compound; space group; functional; strongest infrared line wavenumber [cm^-1]; infrared intensity IIR of the strongest IR-active phonon [km/mol]; summed IR intensity ΣI_IR [km/mol]; frequency of the highest polar LO mode [cm^-1]
LaCrO4(OH); P21/c; r2SCAN meta-GGA; 952; 638; 5774; 3718
Tb2Sn2O7; Fd-3m; r2SCAN meta-GGA; 349; 4302; 8321; 695
Ag3AsSe4; Pmn21; r²SCAN+rVV10 and r²SCAN; 260; 218; 699; 282
GaGeAsSe; P3m1; r²SCAN+rVV10 and r²SCAN; 211; 295; 423; 318
TbAgTe2; P-421m; r²SCAN+rVV10 and r²SCAN; 146; 295; 755; 172
C9H6N12S4Zn4; R3m; r²SCAN+rVV10 and r²SCAN; 2145; 3676; 8449; 3251
CdZnSeS; P3m1; r2SCAN meta-GGA; 218; 391; 917; 305
LiI; P63mc; r²SCAN+rVV10 and r²SCAN; 274; 311; 475; 339
Na2B2O4(OH)4·6H2O; P-1; r²SCAN+rVV10 and r²SCAN; 3513; 5384; 26504; 3728
SrAgInF6; P42nm; r2SCAN meta-GGA; 421; 345; 1838; 512
KMnO4; Pnma; r2SCAN meta-GGA; 962; 484; 1519; 1033
Bi2CoO3(SO4); Pbcm; r²SCAN+U+rVV10 and HSE06; 1109; 1507; 8118; 1177
NiSiF6; R-3; r²SCAN+U and HSE06; 701; 1365; 2867; 857
CuMnO2; C2/m; r²SCAN+U and HSE06; 509; 1215; 2040; 737
CaSeO4·2H2O; C2/c; r²SCAN+rVV10 and r²SCAN; 3575; 3008; 9170; 3642
Mg4W2O9; C2/c; r²SCAN+U and HSE06; 282; 1598; 12023; 859
SrAg2SnSe2S2; C2; r²SCAN+rVV10 and r²SCAN; 144; 262; 1666; 363
CdGeAsP; I212121; r2SCAN meta-GGA; 334; 223; 963; 367
KSi; I41/acd; r2SCAN meta-GGA; 126; 65.9; 251; 367
RbAu(SeO4)2; C2/m; r2SCAN meta-GGA; 669; 2411; 5383; 995
BaSrZn2F8; I-4; r2SCAN meta-GGA; 425; 686; 2485; 502
KPrGeSe4; P21; r²SCAN+rVV10 and r²SCAN; 303; 166; 1120; 317
ZnSn2O5; Cmcm; r2SCAN meta-GGA; 385; 1085; 5313; 748
hübnerite (MnWO4); -; r²SCAN+U and HSE06; 546; 1420; 5847; 887